Computed values

Al2NiNb in P4/mmm | PBEsol | E_form: -0.50 eV atom⁻¹
Cd5HgSeTe5 in P3m1, Ga substituting for Hg, 1 in 4 | PBEsol | substitutional energy: 0.20 eV
Au2Ni(001) surface in C2/m, 20.1-Å-thick slab | HISS | magnetic moment per atom: 0.34 μB per atom
A15 Mo3Ge in Pm-3n, Au substitutional on Mo, 1 of 24 replaced | mBEEF (remark: doubtful: it includes the strain energy of another functional's geometry) | substitutional energy: 2.51 eV
TiZrHf2N4 in P4/mmm, O substitutional on N (next to 4 Hf and 2 Zr), 1 of 16 replaced | PBEsol | substitutional energy: -1.05 eV
BaCu2Al in Pmmn, (010) surface, 3.5 Å film | TM (remark: doubtful) | DOS within ~0.2 eV of E_F: 0.753 states/eV per atom
VW3S7Se in Pm, neutral vacant S site (site 1 of 7), supercell size: 24 atoms | r2SCAN+D3(BJ) | DOS within ~0.4 eV of E_F: 0.204 states/eV per atom | degree of spin polarisation around E_F: -16.63 % | total spin moment m_s of the cell: 1.538 Bohr magnetons | maximum atom-resolved spin moment: 0.904 Bohr magnetons
Al2CuRu in Fm-3m | rev-vdW-DF2 (remark: doubtful: it includes the strain energy of another functional's geometry) | E_form: -0.42 eV atom⁻¹
Al4Au3Rh3Fe2 in I4/mmm | r²SCAN | magnetic moment per atom: 0.57 μB per atom
Ir3Mg in I4/mmm, neutral interstitial H, supercell size: 32 atoms | r²SCAN | DOS within ~0.4 eV of E_F: 0.598 states/eV per atom
Pt4S5Te3 in Pm, neutral native S interstitial, supercell size: 24 atoms | r2SCAN+rVV10 | maximum host-atom displacement: 0.329 Å
ScBiSe3 in P21/m, (100) surface, 13.0 Å film | SevenNet-l3i5 (machine-learned potential) | specific surface energy: 0.46 J/m^2